With DFT (PBEsol), we obtain for the Ba-Ag-Cu compound Ba₂AgCu (space group R3m, #160) a lowest optical phonon at the zone centre (negative if imaginary) of 48.45 cm⁻¹.
Calculations on P₂Se₁₃Sn₁₂Sr₃ (space group P1, #1) (close pair) with HSE06 hybrid DFT yield a calculated widest gap near the Fermi level of 0.232 eV and a calculated gap between filled and empty levels of 0.000 eV.